Formula  Space group  Theory  Remark  Mixing enthalpy with respect to F-43m GdNi4In and F-43m GdPd4In [meV per atom]
GdNiPd3In  R3m, No. 160  PBEsol  doubtful: the cell and its end members may not have kept one structure  -2.201